DFT results

| Compound | Space group | Theory | Result |
|---|---|---|---|
| OsKCs2O6 | No. 113 | r²SCAN | formation enthalpy -1.44 eV/atom |
| Au2Pd2Gd | No. 12 | r²SCAN | atomic volume 18.4 Å^3/atom |
| Zn2IrLa | No. 63 | r²SCAN | atomic volume 19.8 Å^3/atom |
| EuPt2Al2 | I4/mmm | r²SCAN | mass density 10.29 g/cm3; formation energy with respect to competing phases -55 meV/atom; cohesion energy 5.28 eV/atom; electronic DOS g(E_F) 0.58 per eV per atom |